Simulation summary

formula	case	functional	remark	IR band intensity per simulation cell (electric field along the surface normal) [km/mol]
Si(100)-(2×1), with one H on each dimer atom	band of the Si-Si stretch of Si bonded to three C and Si (mixed with the motion of the slab's own bonds; one mode per cell) at the reacting site after the step Si-H* + SiMe3(NMe2) → Si-SiMe3* + HNMe2, 1.2 nm² cell	r2SCAN+rVV10	not checked against measurements; the product may have lower forms; less sure, as it couples to atoms that were held	0.2
α-cristobalite SiO<sub>2</sub>(101) slab bearing 4.9 single silanols (≡Si-OH) per square nanometer of surface	band of the Hf-N stretch of N bonded to two C and Hf (mixed with the rock of CH3 bonded to N; symmetric N-C stretch of CH3 bonded to N; the higher in wavenumber of 2 such; one mode per cell) at the reacting site before the step O-Hf(C5H5)(NMe2)2* → O-HfH(C5H5)(NMe2)* + MeN=CH2 (earlier: HfCp(NMe2)3 binds at O-H and loses NMe2 as HNMe2), slab model with a cell area of 1.6 nm²	GGA-PBEsol	not checked against measurements	0.6
amorphous InGaZnO4 with 6.9 OH per nm²	band of the Si-H stretch of SiH3 bonded to O (the 2nd highest in wavenumber of 3 such; one mode per cell) at the reacting site before the step O-H* + O-SiH3* → (O)2SiH2* + H2 (earlier: SiH3(NiPr2) binds at O-H and loses NiPr2 as HNiPr2), 1.2 nm² cell	GGA-PBEsol	not checked against measurements; one small patch, and a learned potential made the glass	20